Formula	Symmetry	System	expt.	Method	Remark	Result
WC	Cmcm	(0 0 1) face, 7.4 Å film	WC (P-6m2): mean surface energy = 2.8 J/m²	PET-OMAD-S (machine-learned potential)	-	surface energy 3.38 J/m2
ordered Sn0.5Ge0.5SSe	C2/m	atomically thin sheet, 2 layers	-	DFT-LDA	-	valence band maximum below the vacuum level 5.87 eV
Al2CuAg	P4mm	(1 1 0) face, 9.9 Å film	-	WC	doubtful: it includes the strain energy of another functional's geometry	surface energy 1.21 J/m2
CaMg2Sb2	P-3m1	(10-11) surface, 17.7 Å film	-	GGA-PBEsol	-	calculated direct gap E_g,dir 0.957 eV
Hf4Se3Te5	P3m1	-	-	MS2	-	mean density of states in a window of roughly ±0.4 eV centred on E_F 0.231 states/eV per atom
Ga2O3	P-1	neutral gallium vacancy (V_Ga) (4-fold site), 30-atom cell	undoped Ga2O3 (phase not stated): band gap = 4.6 eV (probably optical gap)	GGA-PBE	-	calculated widest gap in the density of states around E_F 1.753 eV; calculated E_LUMO − E_HOMO 0.019 eV
Sb3V3N8	R3	C substituting for N (next to 3 V), 1 in 16	-	PBE0	doubtful	calculated widest gap in the density of states around E_F 1.781 eV
Hf2GaSi	Pmn21	(100) surface, 7.4 Å film	-	r²SCAN	doubtful: it includes the strain energy of another functional's geometry	surface energy 1.98 J/m2
LaScTa2O8	C222	-	-	AM05	doubtful: the cell and its end members may not have kept one structure	mixing energy relative to ScTaO4 and LaTaO4 in the I-4m2 structure 9.383 meV per atom
ScPO4	I-4	(1 0 0) face, 8.6 Å film	-	GGA-PBE	-	valence band maximum below the vacuum level 6.78 eV
Au2Mn	I4/mmm	(1 1 0) face, 4.7 Å film	-	GGA-PBEsol	-	mean distance to the closest neighbouring atom 2.735 angstrom; z_max − z_min of the slab's atomic positions 2.489 angstrom; minimum distance between any two atoms 2.735 angstrom
Hf3GeO8	P-43m	neutral F interstitial, 24-atom cell	-	GGA-PBE	-	largest displacement magnitude among host-lattice atoms 0.222 angstrom